r2SCAN meta-GGA predicts that V6NiPd in Pm-3, cubic has an average Bader charge of V of 0.56 e, an average Bader charge of Ni of -1.46 e and an average Bader charge of Pd of -1.89 e.
r2SCAN meta-GGA gives Sc5RuGa4 in P4/mmm, tetragonal a Sc-3d N(EF) per eV per Sc atom of 0.53, a Ru-4d N(EF) per eV per Ru atom of 0.14, a Ga-4s N(EF) per eV per Ga atom of 0.027 and a Ga-4p N(EF) per eV per Ga atom of 0.19.
r2SCAN meta-GGA predicts that Ca2CuAu3Al4 in P-4m2, tetragonal has a spectral extent of optical hyperbolicity of 0.00 eV and an absorptive part ε2 of the interband dielectric function averaged from 800 to 2500 nm of 47.
r2SCAN+U predicts that CoSbO4 in Cmmm has a Pugh's ratio B/G of 1.80, a longitudinal sound velocity vL of 7.89 km/s, a vt of 4.46 km/s, a mean sound velocity vm of 4.96 km/s, a Debye temperature (ΘD) of 682 K and a κph,min of 2.0 W/(m K).
GW (G₀W₀@r2SCAN) gives TaMoO5 in C2/c, monoclinic a calculated band gap of 1.1 eV.
r2SCAN meta-GGA predicts that MgFeGe in P4/nmm, tetragonal has an E_form of -0.2 eV atom⁻¹.
r2SCAN meta-GGA predicts that Sc3BC3 in Cmcm, orthorhombic has an imaginary dielectric function ε2 (interband only) at 0.5 eV of 8.2, an imaginary dielectric function ε2 (interband only) at 0.75 eV of 4.4, an imaginary dielectric function ε2 (interband only) at 1 eV of 5.3, an imaginary dielectric function ε2 (interband only) at 1.25 eV of 6.8, an imaginary dielectric function ε2 (interband only) at 1.5 eV of 15 and an imaginary dielectric function ε2 (interband only) at 2 eV of 9.8.
r2SCAN+rVV10 predicts that C4H4Cl6Ga2N2 in P21/c, monoclinic has a calculated minimum direct energy gap of 3.05 eV.